First-principles data

Compound & Space group & Theory & Result \\
\hline
Ba$_{2}$CdAmO$_{6}$ & Fm-3m & DFT-r2SCAN & electrons per atom (filled shells, Ba 5p) 5.9; band centre from the valence band top (filled shells, Ba 5p) -11.63 eV; electrons per atom (filled shells, Cd 4d) 9.9; band centre from the valence band top (filled shells, Cd 4d) -6.92 eV; electrons per atom (filled shells, Am 6d) 1.7; band centre from the valence band top (filled shells, Am 6d) -3.51 eV \\
La$_{4}$CBiSb & Cmcm & r2SCAN+rVV10 & electrons per atom (filled shells, La 5d) 2.0; electrons per atom (filled shells, La 4f) 0.2; band centre from the Fermi level (filled shells, La 4f) -1.74 eV; electrons per atom (filled shells, C 2p) 3.0; band centre from the Fermi level (filled shells, C 2p) -2.12 eV; electrons per atom (filled shells, Bi 6s) 1.6 \\
Ba3GeAs & P21/m & r2SCAN+rVV10 & electrons per atom (filled shells, Ba 5p) 6.0; band centre from the Fermi level (filled shells, Ba 5p) -14.23 eV; electrons per atom (filled shells, Ge 4s) 1.7; band centre from the Fermi level (filled shells, Ge 4s) -7.84 eV; electrons per atom (filled shells, Ge 4p) 3.6; band centre from the Fermi level (filled shells, Ge 4p) -1.75 eV \\
YbHgO$_{2}$ & R-3m & DFT-r2SCAN & electrons per atom (filled shells, Yb 5d) 1.3; band centre from the Fermi level (filled shells, Yb 5d) -4.31 eV; electrons per atom (filled shells, Yb 4f) 13.2; band centre from the Fermi level (filled shells, Yb 4f) -1.70 eV; electrons per atom (filled shells, Hg 5d) 9.9; band centre from the Fermi level (filled shells, Hg 5d) -7.19 eV \\
RbNTeO3F4 & P-1 & DFT-r2SCAN & electrons per atom (filled shells, Rb 4p) 6.0; band centre from the valence band top (filled shells, Rb 4p) -8.23 eV; electrons per atom (filled shells, N 2p) 1.8; band centre from the valence band top (filled shells, N 2p) -7.52 eV; electrons per atom (filled shells, Te 5s) 1.6; band centre from the valence band top (filled shells, Te 5s) -8.38 eV \\
CsLaCuO$_{3}$ & C2/m & r2SCAN+U & electrons per atom (filled shells, Cs 5p) 5.9; band centre from the valence band top (filled shells, Cs 5p) -8.25 eV; electrons per atom (filled shells, La 5d) 1.2; band centre from the valence band top (filled shells, La 5d) -2.62 eV; electrons per atom (filled shells, La 4f) 0.2; band centre from the valence band top (filled shells, La 4f) -1.60 eV \\
Zn2NiIrO6 & P21/c & r2SCAN+U & electrons per atom (filled shells, O 2p) 5.1; band centre from the valence band top (filled shells, O 2p) -3.61 eV \\
alpha-UB$_{2}$C & - & DFT-r2SCAN & electrons per atom (filled shells, U 6d) 2.4; band centre from the Fermi level (filled shells, U 6d) -4.54 eV; electrons per atom (filled shells, U 5f) 2.8; band centre from the Fermi level (filled shells, U 5f) -1.15 eV; electrons per atom (filled shells, B 2p) 2.2; band centre from the Fermi level (filled shells, B 2p) -4.84 eV \\